First-principles data

ZnCu2CaBa2O6 (P4/mmm) was studied in r2SCAN, where its volume per atom equals 15.5 A^3/atom. Within r²SCAN+rVV10, NbLa3Sb5 (P63/mcm) is found to have a volume per atom of 27.6 A^3/atom. Sc8P4Se3 (C2/m) was studied in r2SCAN, where its volume per atom equals 20.3 A^3/atom. Within r²SCAN+rVV10, Y2LaTe3 (P-3m1) is found to have a volume per atom of 30.4 A^3/atom.